crystal & symmetry & system & theory & remark & result \\
\hline
cubic PbTiSe₃ (lead titanium selenide) & Pm-3m & - & DFT-PBEsol & doubtful: two programs disagree under PBEsol & refractive index n (λ = 193 nm) 1.235; imaginary part of the refractive index at 193 nm 1.364 \\
monoclinic intermetallic Au₅Al₂ & C2/c & - & DFT-PBEsol & doubtful: two programs disagree under PBEsol & refractive index n (λ = 193 nm) 1.591 \\
rhombohedral intermetallic HfPd₄Al₃ & R-3m & - & DFT-r2SCAN & doubtful: two programs disagree under PBEsol & refractive index n (λ = 193 nm) 1.782 \\
NbWS4 & P2/m & - & r2SCAN+D3(BJ) & - & refractive index n (λ = 193 nm) 2.412; imaginary part of the refractive index at 193 nm 2.137 \\
Pt2Cu3Au3 & P2/m & P2/m order with 53% unlike pairs & DFT-PBEsol & doubtful: two programs disagree under PBEsol & refractive index n (λ = 193 nm) 1.433 \\
tetragonal GeHfO₃ & P4mm & - & DFT-PBEsol & doubtful: two programs disagree under PBEsol & refractive index n (λ = 193 nm) 2.169 \\
tetragonal CaZn₂As₂ (calcium zinc arsenide) & P4/nmm & - & DFT-r2SCAN & doubtful: two programs disagree under PBEsol & refractive index n (λ = 193 nm) 1.211 \\
trigonal Hg₅MgSeTe₅ & P3m1 & -2.25% axial strain in the [1-100] direction & DFT-PBEsol & - & refractive index n (λ = 193 nm) 1.319; imaginary part of the refractive index at 193 nm 2.120 \\
cubic intermetallic AuZn₅ & F-43m & - & DFT-PBEsol & doubtful: two programs disagree under PBEsol & refractive index n (λ = 193 nm) 0.552 \\
orthorhombic intermetallic Mo₂CuCo₅ & Amm2 & - & DFT-r2SCAN & - & refractive index n (λ = 193 nm) 0.987; imaginary part of the refractive index at 193 nm 2.260 \\
hexagonal ZrRuSi (zirconium ruthenium silicide) & P-62m & +3% axial strain in the [11-20] direction & DFT-r2SCAN & - & refractive index n (λ = 193 nm) 1.883; imaginary part of the refractive index at 193 nm 1.825 \\
rhombohedral BrF₂Na & R-3m & - & DFT-HSE06 & doubtful: two programs disagree under PBEsol & refractive index n (λ = 193 nm) 1.984; imaginary part of the refractive index at 193 nm 0.034 \\
tetragonal Al₄AsGaN₄ & I-4m2 & uniaxial strain ∥ [001]: +3%, transverse dimensions constant & MVS & - & refractive index n (λ = 193 nm) 2.927; imaginary part of the refractive index at 193 nm 1.800 \\
Cd5Se4Te & I4/mmm & - & DFT-PBEsol & doubtful & refractive index n (λ = 193 nm) 1.125 \\
L12 Pd₃Sn & - & - & DFT-r2SCAN & doubtful: two programs disagree under PBEsol & refractive index n (λ = 193 nm) 1.444 \\
tetragonal Ca₂GeHfO₆ & I4/m & - & DFT-HSE06 & doubtful: two programs disagree under PBEsol & refractive index n (λ = 193 nm) 2.313; imaginary part of the refractive index at 193 nm 0.000 \\
orthorhombic BeMg₂Te₃ (beryllium magnesium telluride) & Cmc2₁ & - & DFT-PBEsol & doubtful & refractive index n (λ = 193 nm) 1.346 \\
hexagonal PbRhO₃ (lead rhodium oxide) & P6₃/mmc & - & DFT-PBEsol & doubtful: two programs disagree under PBEsol & refractive index n (λ = 193 nm) 1.481 \\
cubic SrNbF₆ (strontium niobium fluoride) & Fm-3m & - & DFT-PBEsol & doubtful: two programs disagree under PBEsol & refractive index n (λ = 193 nm) 2.075 \\
Pd2AuSn & Pmmm & - & DFT-r2SCAN & doubtful: two programs disagree under PBEsol & refractive index n (λ = 193 nm) 1.493 \\
rhombohedral AsCaO₃ & R-3 & - & DFT-PBEsol & - & refractive index n (λ = 193 nm) 2.369; imaginary part of the refractive index at 193 nm 1.090; n∞ (orientational average) 2.517 \\
orthorhombic PbAl₂ZrO₆ (lead aluminum zirconium oxide) & Amm2 & - & DFT-PBEsol & - & refractive index n (λ = 193 nm) 2.854; imaginary part of the refractive index at 193 nm 1.304; n∞ (orientational average) 2.237 \\
orthorhombic Au₃InSb₂ (gold indium antimonide) & Cmcm & - & DFT-r2SCAN & doubtful: two programs disagree under PBEsol & refractive index n (λ = 193 nm) 1.013 \\
tetragonal CdPbSeTe & P4/nmm & under 4 GPa pressure & DFT-r2SCAN & - & refractive index n (λ = 193 nm) 1.360; imaginary part of the refractive index at 193 nm 1.764 \\